Calculated properties

1. AgAl₂Zn₅ [#55]: DFT-r2SCAN per-atom electron population of the occupied Ag(4d) states 9.8, DOS-weighted average of E − E_F over occupied Ag 4d states -5.84 eV, per-atom electron population of the occupied Zn(3d) states 10, DOS-weighted average of E − E_F over occupied Zn 3d states -7.93 eV, per-atom electron population of the occupied Al(3p) states 3.2, DOS-weighted average of E − E_F over occupied Al 3p states -4.08 eV
2. MgO₄W [#60]: DFT-r2SCAN per-atom electron population of the occupied W(5d) states 3.0, barycentre of the filled part of the W 5d band referenced to the valence band edge E_v -4.34 eV, per-atom electron population of the occupied O(2p) states 5.0, barycentre of the filled part of the O 2p band referenced to the valence band edge E_v -2.54 eV
3. AmBa₃O₉Ta₂ [#164]: DFT-r2SCAN per-atom electron population of the occupied Ta(5d) states 2.4, DOS-weighted average of E − E_F over occupied Ta 5d states -6.80 eV, per-atom electron population of the occupied O(2p) states 5.0, DOS-weighted average of E − E_F over occupied O 2p states -5.51 eV
4. Ni5Pd2Pt2 [C2/m]: DFT-r2SCAN per-atom electron population of the occupied Ni(3d) states 8.7, DOS-weighted average of E − E_F over occupied Ni 3d states -2.15 eV, per-atom electron population of the occupied Pd(4d) states 9.3, DOS-weighted average of E − E_F over occupied Pd 4d states -3.32 eV, per-atom electron population of the occupied Pt(5d) states 9.1, DOS-weighted average of E − E_F over occupied Pt 5d states -3.54 eV
5. Ca₄Ga₃Ir [#25]: DFT-r2SCAN per-atom electron population of the occupied Ir(5d) states 8.5, DOS-weighted average of E − E_F over occupied Ir 5d states -2.16 eV, per-atom electron population of the occupied Ga(4s) states 1.4, DOS-weighted average of E − E_F over occupied Ga 4s states -6.18 eV, per-atom electron population of the occupied Ga(4p) states 2.8, DOS-weighted average of E − E_F over occupied Ga 4p states -1.87 eV
6. Pd4SnTe [Cmcm]: DFT-r2SCAN per-atom electron population of the occupied Pd(4d) states 9.4, DOS-weighted average of E − E_F over occupied Pd 4d states -3.00 eV, per-atom electron population of the occupied Sn(5s) states 1.4, DOS-weighted average of E − E_F over occupied Sn 5s states -8.24 eV, per-atom electron population of the occupied Sn(5p) states 2.5, DOS-weighted average of E − E_F over occupied Sn 5p states -4.17 eV
7. Cr₃Si₄Zr₂ [#14]: DFT-r2SCAN per-atom electron population of the occupied Zr(4d) states 3.3, DOS-weighted average of E − E_F over occupied Zr 4d states -2.78 eV, per-atom electron population of the occupied Cr(3d) states 5.3, DOS-weighted average of E − E_F over occupied Cr 3d states -2.06 eV, per-atom electron population of the occupied Si(3p) states 2.9, DOS-weighted average of E − E_F over occupied Si 3p states -3.79 eV
8. Al₄Ba₂Si₃Zn [#115]: DFT-r2SCAN per-atom electron population of the occupied Si(3p) states 3.2, DOS-weighted average of E − E_F over occupied Si 3p states -3.56 eV
9. Cu₂Rh₃Sb [#164]: DFT-r2SCAN per-atom electron population of the occupied Rh(4d) states 8.6, DOS-weighted average of E − E_F over occupied Rh 4d states -2.48 eV, per-atom electron population of the occupied Cu(3d) states 9.7, DOS-weighted average of E − E_F over occupied Cu 3d states -2.32 eV, per-atom electron population of the occupied Sb(5s) states 1.4, DOS-weighted average of E − E_F over occupied Sb 5s states -10.92 eV
10. SrIr4Si3 [P4/mmm]: DFT-r2SCAN per-atom electron population of the occupied Ir(5d) states 8.2, DOS-weighted average of E − E_F over occupied Ir 5d states -3.05 eV, per-atom electron population of the occupied Si(3p) states 2.9, DOS-weighted average of E − E_F over occupied Si 3p states -4.22 eV
11. Ba₃ClO₁₀P₃ [#29]: DFT-r2SCAN per-atom electron population of the occupied Cl(3p) states 5.8, barycentre of the filled part of the Cl 3p band referenced to the valence band edge E_v -0.95 eV
12. Fe₉Mo₂Zr [#166]: DFT-r2SCAN per-atom electron population of the occupied Zr(4d) states 3.1, DOS-weighted average of E − E_F over occupied Zr 4d states -2.50 eV, per-atom electron population of the occupied Mo(4d) states 5.4, DOS-weighted average of E − E_F over occupied Mo 4d states -2.33 eV, per-atom electron population of the occupied Fe(3d) states 6.7, DOS-weighted average of E − E_F over occupied Fe 3d states -2.62 eV
13. Al₃La [#194]: DFT-r2SCAN per-atom electron population of the occupied La(5d) states 2.4, DOS-weighted average of E − E_F over occupied La 5d states -2.20 eV, per-atom electron population of the occupied La(4f) states 0.2, DOS-weighted average of E − E_F over occupied La 4f states -1.35 eV, per-atom electron population of the occupied Al(3p) states 2.0, DOS-weighted average of E − E_F over occupied Al 3p states -3.38 eV
14. Ge₃Mn₅ [#15]: DFT-r2SCAN per-atom electron population of the occupied Mn(3d) states 5.7, DOS-weighted average of E − E_F over occupied Mn 3d states -2.80 eV, per-atom electron population of the occupied Ge(4s) states 1.5, DOS-weighted average of E − E_F over occupied Ge 4s states -9.38 eV, per-atom electron population of the occupied Ge(4p) states 3.3, DOS-weighted average of E − E_F over occupied Ge 4p states -3.67 eV
15. Au₂ClI₃Rb₆ [#12]: r2SCAN+rVV10 per-atom electron population of the occupied Cl(3p) states 5.8, barycentre of the filled part of the Cl 3p band referenced to the valence band edge E_v -1.79 eV
16. NdSm₂Tb₅ [#55]: DFT-r2SCAN per-atom electron population of the occupied Nd(5d) states 2.4, DOS-weighted average of E − E_F over occupied Nd 5d states -0.99 eV, per-atom electron population of the occupied Sm(5d) states 2.3, DOS-weighted average of E − E_F over occupied Sm 5d states -0.96 eV, per-atom electron population of the occupied Tb(5d) states 2.1, DOS-weighted average of E − E_F over occupied Tb 5d states -0.93 eV